At the HSE level, N on C's site next to a vacancy of C in C [Fd-3m] (charge 0, spin 1/2, about Cs symmetry, nucleus: C with 3 C at 1.49 to 1.51 Å, 2.68 Å from the atom with the most spin) (remark: may be spin-contaminated) shows a smallest-magnitude principal value of the ¹³C hyperfine tensor of -122 MHz, a principal ¹³C hyperfine coupling constant of intermediate magnitude of -122 MHz, a largest-magnitude principal value of the ¹³C hyperfine tensor of -283 MHz and a core spin-polarisation contribution to the ¹³C Fermi contact term of 62.2 MHz. At the HSE level, the Cr_{Si} defect in zinc-blende silicon carbide (3C polytype, charge +1, spin 1/2, about D2d symmetry, nucleus: C with 4 Si at 1.88 to 1.89 Å, 3.62 Å from the atom with the most spin, mean of 8 alike) shows a smallest-magnitude principal value of the ¹³C hyperfine tensor of 0.03 MHz, a principal ¹³C hyperfine coupling constant of intermediate magnitude of 0.17 MHz, a largest-magnitude principal value of the ¹³C hyperfine tensor of 1.61 MHz and a core spin-polarisation contribution to the ¹³C Fermi contact term of 0.07 MHz.